Simulation summary

formula  symmetry  method  result
NiZnSn  P4/nmm  DFT (r2SCAN)  free-carrier plasma energy without interband screening 6.29 eV; lowest unscreened intraband plasma energy over electric-field directions 6.21 eV; energy of the lowest-lying plasmon 14.16 eV; total solar absorptance of an opaque surface 39 %; visible light transmission (VLT) through a 10 nm film 31 %; bandwidth of hyperbolic dispersion 0.00 eV
BaW16O56P4  C2/m  r²SCAN+U  free-carrier plasma energy without interband screening 2.41 eV; lowest unscreened intraband plasma energy over electric-field directions 0.10 eV; energy of the lowest-lying plasmon 1.46 eV; optical transparency window width ΔE above the plasmon 2.13 eV; total solar absorptance of an opaque surface 61 %; visible light transmission (VLT) through a 10 nm film 98 %
Ga2Co2La  I4/mmm  DFT (r2SCAN)  free-carrier plasma energy without interband screening 2.79 eV; lowest unscreened intraband plasma energy over electric-field directions 2.53 eV; energy of the lowest-lying plasmon 13.84 eV; plasmonic quality factor −ε_1/ε_2 at 633 nm 0.44; total solar absorptance of an opaque surface 44 %; visible light transmission (VLT) through a 10 nm film 31 %
GaZrRu2  P4/mmm  DFT (r2SCAN)  free-carrier plasma energy without interband screening 4.83 eV; lowest unscreened intraband plasma energy over electric-field directions 4.54 eV; energy of the lowest-lying plasmon 15.93 eV; total solar absorptance of an opaque surface 48 %; visible light transmission (VLT) through a 10 nm film 20 %; bandwidth of hyperbolic dispersion 0.00 eV
BiAg2Pd8  C2/m  DFT (r2SCAN)  free-carrier plasma energy without interband screening 3.74 eV; lowest unscreened intraband plasma energy over electric-field directions 3.20 eV; plasmonic quality factor −ε_1/ε_2 at 633 nm 0.42; total solar absorptance of an opaque surface 35 %; visible light transmission (VLT) through a 10 nm film 24 %; bandwidth of hyperbolic dispersion 0.00 eV
Pd7Ta  I4/mmm  DFT (r2SCAN)  free-carrier plasma energy without interband screening 3.94 eV; lowest unscreened intraband plasma energy over electric-field directions 3.74 eV; energy of the lowest-lying plasmon 8.64 eV; plasmonic quality factor −ε_1/ε_2 at 633 nm 0.34; total solar absorptance of an opaque surface 35 %; visible light transmission (VLT) through a 10 nm film 16 %
Cu2Pt6B  Fm-3m  DFT (r2SCAN)  free-carrier plasma energy without interband screening 4.80 eV; plasmonic quality factor −ε_1/ε_2 at 633 nm 0.73; total solar absorptance of an opaque surface 30 %; visible light transmission (VLT) through a 10 nm film 26 %; mean interband ε″ (800–2500 nm) 61
In2ZnLa8  C2/m  DFT (r2SCAN)  free-carrier plasma energy without interband screening 2.16 eV; lowest unscreened intraband plasma energy over electric-field directions 1.95 eV; energy of the lowest-lying plasmon 11.32 eV; plasmonic quality factor −ε_1/ε_2 at 633 nm 0.35; total solar absorptance of an opaque surface 35 %; visible light transmission (VLT) through a 10 nm film 20 %
CoZr2Hf  Pnma  DFT (r2SCAN)  free-carrier plasma energy without interband screening 2.12 eV; lowest unscreened intraband plasma energy over electric-field directions 2.04 eV; energy of the lowest-lying plasmon 16.53 eV; plasmonic quality factor −ε_1/ε_2 at 633 nm 0.03; total solar absorptance of an opaque surface 39 %; visible light transmission (VLT) through a 10 nm film 19 %
Sn3Ni4La2Sb  P-4m2  DFT (r2SCAN)  free-carrier plasma energy without interband screening 4.00 eV; lowest unscreened intraband plasma energy over electric-field directions 3.10 eV; energy of the lowest-lying plasmon 13.97 eV; plasmonic quality factor −ε_1/ε_2 at 633 nm 0.05; total solar absorptance of an opaque surface 46 %; visible light transmission (VLT) through a 10 nm film 36 %
Ti5C4N  R-3m  DFT (r2SCAN)  free-carrier plasma energy without interband screening 4.20 eV; lowest unscreened intraband plasma energy over electric-field directions 3.67 eV; energy of the lowest-lying plasmon 12.16 eV; total solar absorptance of an opaque surface 52 %; visible light transmission (VLT) through a 10 nm film 25 %; bandwidth of hyperbolic dispersion 0.00 eV
In2Cu2Pt2ZrHf  P-4m2  DFT (r2SCAN)  free-carrier plasma energy without interband screening 3.32 eV; lowest unscreened intraband plasma energy over electric-field directions 3.26 eV; energy of the lowest-lying plasmon 13.36 eV; total solar absorptance of an opaque surface 49 %; visible light transmission (VLT) through a 10 nm film 31 %; bandwidth of hyperbolic dispersion 0.00 eV
Cu3La2  Cmce  DFT (r2SCAN)  free-carrier plasma energy without interband screening 3.19 eV; lowest unscreened intraband plasma energy over electric-field directions 2.79 eV; energy of the lowest-lying plasmon 11.04 eV; plasmonic quality factor −ε_1/ε_2 at 633 nm 0.65; total solar absorptance of an opaque surface 35 %; visible light transmission (VLT) through a 10 nm film 28 %
SrIrGa5  P4/mmm  DFT (r2SCAN)  free-carrier plasma energy without interband screening 5.06 eV; lowest unscreened intraband plasma energy over electric-field directions 4.89 eV; energy of the lowest-lying plasmon 13.62 eV; plasmonic quality factor −ε_1/ε_2 at 633 nm 0.54; total solar absorptance of an opaque surface 37 %; visible light transmission (VLT) through a 10 nm film 23 %
Pt4RhSc5  P4/mmm  DFT (r2SCAN)  free-carrier plasma energy without interband screening 6.31 eV; lowest unscreened intraband plasma energy over electric-field directions 5.69 eV; energy of the lowest-lying plasmon 11.97 eV; plasmonic quality factor −ε_1/ε_2 at 633 nm 1.0; total solar absorptance of an opaque surface 34 %; visible light transmission (VLT) through a 10 nm film 56 %
NbTi2Sc  P4/mmm  DFT (r2SCAN)  free-carrier plasma energy without interband screening 3.26 eV; lowest unscreened intraband plasma energy over electric-field directions 2.99 eV; energy of the lowest-lying plasmon 12.89 eV; total solar absorptance of an opaque surface 41 %; visible light transmission (VLT) through a 10 nm film 24 %; bandwidth of hyperbolic dispersion 0.00 eV
Rh2ZrLa  P4/mmm  DFT (r2SCAN)  free-carrier plasma energy without interband screening 4.45 eV; lowest unscreened intraband plasma energy over electric-field directions 4.32 eV; energy of the lowest-lying plasmon 11.37 eV; plasmonic quality factor −ε_1/ε_2 at 633 nm 0.16; total solar absorptance of an opaque surface 41 %; visible light transmission (VLT) through a 10 nm film 27 %
In3AuPd5  P63/mcm  DFT (r2SCAN)  free-carrier plasma energy without interband screening 5.20 eV; lowest unscreened intraband plasma energy over electric-field directions 5.00 eV; energy of the lowest-lying plasmon 11.29 eV; plasmonic quality factor −ε_1/ε_2 at 633 nm 0.74; total solar absorptance of an opaque surface 32 %; visible light transmission (VLT) through a 10 nm film 40 %
AuPdNb6  Cmmm  DFT (r2SCAN)  free-carrier plasma energy without interband screening 4.80 eV; energy of the lowest-lying plasmon 13.13 eV; plasmonic quality factor −ε_1/ε_2 at 633 nm 0.58; total solar absorptance of an opaque surface 31 %; visible light transmission (VLT) through a 10 nm film 16 %; bandwidth of hyperbolic dispersion 0.00 eV
Ga16Ir7Sc6  Fm-3m  DFT (r2SCAN)  free-carrier plasma energy without interband screening 2.17 eV; total solar absorptance of an opaque surface 44 %; visible light transmission (VLT) through a 10 nm film 26 %; mean interband ε″ (800–2500 nm) 44
Pt7Sm3Sb4  C2/m  DFT (r2SCAN)  free-carrier plasma energy without interband screening 3.21 eV; lowest unscreened intraband plasma energy over electric-field directions 2.31 eV; energy of the lowest-lying plasmon 13.60 eV; total solar absorptance of an opaque surface 47 %; visible light transmission (VLT) through a 10 nm film 24 %; bandwidth of hyperbolic dispersion 0.00 eV
Ga2Cu4Ca3  C2/m  DFT (r2SCAN)  free-carrier plasma energy without interband screening 4.00 eV; lowest unscreened intraband plasma energy over electric-field directions 2.26 eV; energy of the lowest-lying plasmon 3.32 eV; optical transparency window width ΔE above the plasmon 0.00 eV; plasmonic quality factor −ε_1/ε_2 at 633 nm 0.75; total solar absorptance of an opaque surface 33 %
Ga2MnSrGe  P4/mmm  DFT (r2SCAN)  free-carrier plasma energy without interband screening 3.09 eV; lowest unscreened intraband plasma energy over electric-field directions 2.77 eV; energy of the lowest-lying plasmon 13.25 eV; total solar absorptance of an opaque surface 49 %; visible light transmission (VLT) through a 10 nm film 24 %; bandwidth of hyperbolic dispersion 0.00 eV
Bi2Sn3Ba2  C2/m  r²SCAN+rVV10  free-carrier plasma energy without interband screening 3.81 eV; lowest unscreened intraband plasma energy over electric-field directions 1.99 eV; energy of the lowest-lying plasmon 10.72 eV; plasmonic quality factor −ε_1/ε_2 at 633 nm 0.26; total solar absorptance of an opaque surface 41 %; visible light transmission (VLT) through a 10 nm film 27 %
Al5PdCa  P4/mmm  DFT (r2SCAN)  free-carrier plasma energy without interband screening 5.25 eV; lowest unscreened intraband plasma energy over electric-field directions 4.08 eV; energy of the lowest-lying plasmon 14.96 eV; plasmonic quality factor −ε_1/ε_2 at 633 nm 0.09; total solar absorptance of an opaque surface 38 %; visible light transmission (VLT) through a 10 nm film 17 %
FeMn2  P-62m  DFT (r2SCAN)  free-carrier plasma energy without interband screening 4.61 eV; lowest unscreened intraband plasma energy over electric-field directions 4.35 eV; energy of the lowest-lying plasmon 8.91 eV; plasmonic quality factor −ε_1/ε_2 at 633 nm 0.14; total solar absorptance of an opaque surface 41 %; visible light transmission (VLT) through a 10 nm film 21 %
YMnC2  Amm2  DFT (r2SCAN)  free-carrier plasma energy without interband screening 3.00 eV; lowest unscreened intraband plasma energy over electric-field directions 2.32 eV; energy of the lowest-lying plasmon 15.20 eV; interband transition threshold 0.38 eV; total solar absorptance of an opaque surface 59 %; visible light transmission (VLT) through a 10 nm film 30 %
GaAu5Mg  P4/mmm  DFT (r2SCAN)  free-carrier plasma energy without interband screening 7.89 eV; lowest unscreened intraband plasma energy over electric-field directions 7.83 eV; plasmonic quality factor −ε_1/ε_2 at 633 nm 1.7; total solar absorptance of an opaque surface 19 %; visible light transmission (VLT) through a 10 nm film 33 %; bandwidth of hyperbolic dispersion 0.00 eV
PtY6Se5  C2/m  DFT (r2SCAN)  free-carrier plasma energy without interband screening 1.52 eV; lowest unscreened intraband plasma energy over electric-field directions 1.42 eV; energy of the lowest-lying plasmon 15.90 eV; plasmonic quality factor −ε_1/ε_2 at 633 nm 0.13; total solar absorptance of an opaque surface 58 %; visible light transmission (VLT) through a 10 nm film 57 %
GaAuCuSc  F-43m  DFT (r2SCAN)  free-carrier plasma energy without interband screening 5.12 eV; energy of the lowest-lying plasmon 13.52 eV; plasmonic quality factor −ε_1/ε_2 at 633 nm 0.56; total solar absorptance of an opaque surface 41 %; visible light transmission (VLT) through a 10 nm film 27 %; mean interband ε″ (800–2500 nm) 23
Ga3Ag8Ca3  Immm  DFT (r2SCAN)  free-carrier plasma energy without interband screening 4.72 eV; lowest unscreened intraband plasma energy over electric-field directions 4.06 eV; energy of the lowest-lying plasmon 9.26 eV; plasmonic quality factor −ε_1/ε_2 at 633 nm 1.4; total solar absorptance of an opaque surface 23 %; visible light transmission (VLT) through a 10 nm film 33 %
CaMg2Al2  I4/mmm  DFT (r2SCAN)  free-carrier plasma energy without interband screening 5.21 eV; lowest unscreened intraband plasma energy over electric-field directions 3.98 eV; energy of the lowest-lying plasmon 11.88 eV; plasmonic quality factor −ε_1/ε_2 at 633 nm 0.70; total solar absorptance of an opaque surface 36 %; visible light transmission (VLT) through a 10 nm film 29 %